{"compound": "Ti2VMo2", "space_group": "R-3m, no. 166", "method": "GAM", "remark": "doubtful: it includes the strain energy of another functional's geometry", "ΔHf [eV per atom]": -0.02}
{"compound": "NbWS3Te", "space_group": "Pmm2", "method": "r²SCAN+rVV10", "ΔHf [eV per atom]": -0.91}